First-principles data

crystal & space group & case & measured & method & remark & result \\
\hline
YMg$_{3}$Si$_{2}$ & P6/mmm & pressure: 0.5 GPa & - & DFT (PBEsol) & - & N(E) within ~0.2 eV of E$_{F}$ 0.457 states/eV per atom \\
NbCrN & P4/nmm & (001) in-plane biaxial strain of -1.5%, no out-of-plane cell relaxation & - & r2SCAN meta-GGA & - & N(E) within ~0.2 eV of E$_{F}$ 0.336 states/eV per atom; total energy per atom referenced to zero strain 13.37 meV per atom; average in-plane stress (tensile positive) -13.40 GPa \\
K2MnF4 & I4/mmm & +1% biaxial strain in the (001) plane & - & SevenNet-l3i5+D3(BJ) (machine-learned potential) & - & total energy per atom referenced to zero strain 0.856 meV per atom; average in-plane stress (tensile positive) 0.792 GPa \\
hexagonal diamond (C) & - & under biaxial strain of +0.8% in the (0001) plane & unstrained C (diamond, Fd-3m): electron mass 0.386 m_e (single crystal, conductivity, time-resolved cyclotron resonance) & revPBE+D3(BJ) & - & average electron effective mass 0.36 m_0 \\
Mo$_{4}$S$_{4}$Se$_{3}$Te & Pm & - & - & r2SCAN+rVV10 & - & hole effective mass (harmonic mean over directions) 0.949 m_0 \\
ordered Ca$_{0.5}$Sr$_{0.5}$Hg & Fm$\bar{3}$m & - & - & PET-OMAD-S (machine-learned potential) & without LO-TO splitting & highest phonon wavenumber at q = 0 (without LO–TO splitting) 149 1/cm \\
BVC$_{2}$ & P6$_{3}$mc & - & - & DFT (PBEsol) & - & minimum optical phonon frequency ω$_{min}$ at the Γ point (imaginary modes negative) -52.13 1/cm \\
SrCaTiZrO6 & F-43m & - & - & PET-MAD-S 1.6 (machine-learned potential) & - & atomic volume 13 Å3/atom \\
AlGa3N4 & P3m1 & -1.5% uniaxial strain along [11-20] & - & GFN1-xTB (tight binding) & - & atomic volume 13 Å3/atom \\
delta-MoN & P63mc & -3.6% biaxial strain in the (0001) plane & unstrained MoN (hexagonal): density 9.18 g/cm³ (theoretical (full) density); unstrained MoN (hexagonal, N superlattice, P63mc): a = 5.725, c = 5.608 Å & DFT (PBE) & - & a 5.543 Å; c-axis length 5.795 Å; density 9.473 g/cm^3; ⟨d$_{NN}$⟩ 2.134 Å; shortest N–neighbor distance in the first coordination shell 2.121 Å; maximum distance from N to its first-shell neighbors 2.199 Å \\
Ni$_{3}$Ag$_{3}$Sn$_{2}$ & Pm & under biaxial strain of +1.2% in the (001) plane & - & DFT (PBE) & - & calculated band gap 0.0 eV \\
TaMo₂ReS₈ & P2/m, #10 & 3 GPa & - & r2SCAN+rVV10 & - & N(E) within ~0.4 eV of E$_{F}$ 0.505 states/eV per atom \\
TiSnO$_{4}$ & P$\bar{4}$m2 & - & - & MACE-MPA-0 (machine-learned potential) & - & atomic volume 11 Å3/atom \\
Mn2Te3 & R-3 & - & - & PET-OMat-S (machine-learned potential) & without LO-TO splitting & highest phonon wavenumber at q = 0 (without LO–TO splitting) 185 1/cm \\
Ga$_{2}$AlNAs$_{2}$ & Imm2 & - & - & PET-OMat-S (machine-learned potential) & without LO-TO splitting & highest phonon wavenumber at q = 0 (without LO–TO splitting) 446 1/cm \\
CdHgZn$_{6}$S$_{8}$ & P3m1 & - & - & DFT (PBE) & - & calculated band gap 0.9 eV \\
Rb3Ca2Cl7 & I4/mmm & +2% biaxial strain in the (110) plane & - & DFT (PBEsol) & - & strain along the (110) plane normal -1.719 % \\
GeO$_{2}$ & P6$_{3}$22 & - & - & DFT (PBE) & doubtful & minimum optical phonon frequency ω$_{min}$ at the Γ point (imaginary modes negative) -97.81 1/cm \\
MnCoW$_{2}$O$_{8}$ & P2 & - & - & CHGNet 0.3.0 (machine-learned potential) & without LO-TO splitting & highest phonon wavenumber at q = 0 (without LO–TO splitting) 770 1/cm \\
PbSnSTe & C2/m & -0.5% [010] uniaxial strain & - & PET-MAD-S 1.6 (machine-learned potential) & - & total energy per atom referenced to zero strain 0.106 meV per atom; longitudinal stress in uniaxial tension (+) or compression (−) -0.231 GPa \\
alpha-Ag$_{3}$VO$_{4}$ & - & under biaxial strain of +3% in the (001) plane & - & revTPSS & - & hole effective mass (harmonic mean over directions) 1.173 m_0; total energy per atom referenced to zero strain 3.585 meV per atom; average in-plane stress (tensile positive) 1.530 GPa \\
ordered MgS$_{0.5}$Se$_{0.5}$ & P$\bar{4}$m2 & +0.5% [110] uniaxial strain & - & DFT (PBEsol) & - & total energy per atom referenced to zero strain 0.049 meV per atom; longitudinal stress in uniaxial tension (+) or compression (−) 0.134 GPa \\
hcp Mg & P63/mmc & -2.4% biaxial strain in the (11-20) plane & - & r2SCAN meta-GGA & doubtful & total energy per atom referenced to zero strain 7.494 meV per atom \\
SrPd$_{2}$Ge$_{2}$ & I4/mmm & pressure: 8 GPa & - & DFT (PBEsol) & - & atomic volume 18 Å3/atom \\